Computed values

1. orthorhombic HgRbTe in Imm2: r²SCAN+rVV10 average Bader charge of Rb 0.77 e, average Bader charge of Hg -0.03 e, average Bader charge of Te -0.74 e
2. rhombohedral O$_{8}$PdS$_{2}$Sr in R$\bar{3}$: r²SCAN average Bader charge of Sr 1.73 e, average Bader charge of Pd 1.28 e, average Bader charge of S 4.05 e, average Bader charge of O -1.39 e
3. cubic CrGaMnPt in F$\bar{4}$3m: r²SCAN average Bader charge of Cr 0.63 e, average Bader charge of Mn 0.66 e, average Bader charge of Pt -1.53 e, average Bader charge of Ga 0.24 e
4. LaPtGe2 in Immm: r²SCAN average Bader charge of La 1.56 e, average Bader charge of Pt -1.21 e, average Bader charge of Ge -0.18 e
5. tetradymite-type Sb$_{2}$SeTe$_{2}$: r²SCAN+rVV10 average Bader charge of Sb 0.74 e, average Bader charge of Te -0.36 e, average Bader charge of Se -0.75 e
6. hexagonal Ca$_{3}$Ga$_{3}$GePd$_{2}$ in P$\bar{6}$2m: r²SCAN average Bader charge of Ca 1.35 e, average Bader charge of Pd -1.25 e, average Bader charge of Ga -0.20 e, average Bader charge of Ge -0.96 e
7. hexagonal Ga$_{3}$Hf$_{3}$Zr$_{2}$ in P6$_{3}$/mcm: r²SCAN average Bader charge of Hf 1.07 e, average Bader charge of Zr 1.12 e, average Bader charge of Ga -1.82 e
8. orthorhombic AmFrNb$_{2}$O$_{7}$ in Pmc2$_{1}$: r²SCAN average Bader charge of Fr 0.91 e, average Bader charge of Am 2.12 e, average Bader charge of Nb 2.82 e, average Bader charge of O -1.24 e
9. Tutton salt K$_{2}$Mg(SeO$_{4}$)$_{2}$·6H$_{2}$O: r²SCAN average Bader charge of K 0.90 e, average Bader charge of Mg 1.78 e, average Bader charge of H 0.64 e, average Bader charge of Se 2.95 e, average Bader charge of O -1.22 e
10. tetragonal Co$_{2}$CuGa$_{3}$ in P4/mmm: r²SCAN average Bader charge of Co -0.32 e, average Bader charge of Cu -0.18 e, average Bader charge of Ga 0.28 e
11. YNiPdSi2 in I-4m2: r²SCAN average Bader charge of Y 1.75 e, average Bader charge of Ni -0.41 e, average Bader charge of Pd -1.09 e, average Bader charge of Si -0.13 e
12. Sr3CuNb2O9 in C2/m: r²SCAN+U average Bader charge of Sr 1.65 e, average Bader charge of Cu 1.29 e, average Bader charge of Nb 2.82 e, average Bader charge of O -1.32 e